Calculated properties

| Compound | Space group | Method | net magnetic moment μ [Bohr magnetons per atom] |
|---|---|---|---|
| hexagonal Ti9S10 | P-6m2 | DFT (PBE) | 0.1 |